Calculated properties

r²SCAN-D4//ωB97X-D3(BJ) predicts that the gas-phase formation of WO2(SiH3)Cl and SiH3Cl from WO2Cl2 and Si2H6 by silylation (remark: not checked against measurements) has a ΔH_rxn at 298 K of 38.9 kJ mol⁻¹.
ωB97M-V//ωB97X-D3(BJ) gives the gas-phase reaction CH3CH2OH + Si(O)(OSiH3)3 → CH2CH2OH + Si(OH)(OSiH3)3 (second reactant: a molecular model of a non-bridging oxygen, which is an Si-O radical; surface modeled: silica) (remark: not checked against measurements) a ΔH_rxn at 298 K of -82.5 kJ mol⁻¹, a ΔG of reaction at 100 °C and 1 bar of -84.3 kJ mol⁻¹, a ΔG of reaction at 200 °C and 1 bar of -85.5 kJ mol⁻¹, a ΔG of reaction at 300 °C and 1 bar of -87.0 kJ mol⁻¹ and a ΔG of reaction at 400 °C and 1 bar of -88.8 kJ mol⁻¹.
ωB97M(2)//PBE0-D3(BJ) predicts that the gas-phase reaction GeI4 + H2O → GeI3(OH) + HI (remark: not checked against measurements) has an enthalpy of reaction at 298 K of 47.0 kJ mol⁻¹.
PBE0-D3(BJ) gives the gas-phase reaction Ta(OtBu)5 + H2O → Ta(OH)(OtBu)4 + tBuOH (remark: not checked against measurements) an enthalpy of reaction at 298 K of 4.9 kJ mol⁻¹ and a reaction entropy at 298 K and 1 bar of 49 J/(mol K).